rev-vdW-DF2//r2SCAN+rVV10 predicts that the removal of one surface atom as AlF3(g) on AlN(10-10), with one OH on each top Al and one H on each top N, after replacing 4.3 OH per nm² by F (0.93 nm² supercell) (remark: not checked against measurements; an upper bound; the starting surface has a lower form) has a removal energy (at the easiest site found, with any ligands taken from the surface) of 6.78 eV. r2SCAN+rVV10 gives dicarbonyl(cyclopentadienyl)(ethyl)ruthenium adsorbed on clean Ru(0001) surface (surface cell area 1.01 nm²) a change in the cell's dipole moment on adsorption (positive if its positive end points outward) of 0.64 e Å, a change in work function on adsorption of -1.17 eV, a zero-point correction to the adsorption energy of -0.05 eV and a harmonic entropy of adsorption (250 °C, 1 bar) of -228 J/(mol K). ωB97M-V//ωB97X-D3(BJ) predicts that the gas-phase DEA reaction AlF2Cl + e⁻ → AlF2⁻ + Cl (remark: not checked against measurements) has a thermochemical threshold energy at 0 K of 2.97 eV. r2SCAN with semicore states gives a Zn atom (bonded to 5 O at 2.02 to 2.47 Å) in amorphous In-Ga-Zn-O (In:Ga:Zn = 2:2:1) (pristine, quenched model 4) (remark: such values missed their lab check; a learned potential made the glass) a quadrupole coupling C_Q of ⁶⁷Zn of 6.7 MHz. r2SCAN+rVV10//rev-vdW-DF2 gives MoF3 adsorbed on Si-terminated Mo3Si(110) (remark: the same calculation in rev-vdW-DF2 missed its lab check) an adsorption energy (negative if bound) of -3.64 eV and a formation energy (against Mo(s), HF(g) and H2(g)) of -2.50 eV. r2SCAN+rVV10 gives Gd–Ce co-doped polar o-phase Hf0.5Zr0.5O2 (Pca2_1) with Gd on 6.25% and Ce on 3.12% of cation sites, compensated by vacancies on 1.56% of O sites (fully relaxed (zero stress), one Zr15Hf14Gd2CeO63 SQS realization, single ferroelectric domain, Voigt axes 1 ∥ long lattice vector and 3 ∥ P counted from fluorite) (remark: not checked against measurements) an elastic constant C44 of 84 GPa, an elastic constant C55 of 80 GPa and an elastic constant C66 of 112 GPa. r2SCAN+rVV10 gives H2Se adsorbed on hydroxylated anatase TiO2(001), with 4.7 terminal OH per nm² (coverage 0.78 per nm², intact) (remark: the real surface's reconstruction is left out) a net Bader charge on the adsorbate of 0.08 e and a vacuum level shift on adsorption of -0.14 eV. PBEsol on HSE06 geometries predicts that the Al_{Si} defect in sinoite (disilicon dinitride oxide) (q = 0, S = 1/2, approximately C1 symmetry) has a net spin on all the Al atoms of 0.00 electrons, a net spin on all the N atoms of 0.87 electrons, a net spin on all the O atoms of 0.13 electrons and a net spin on all the Si atoms of 0.00 electrons.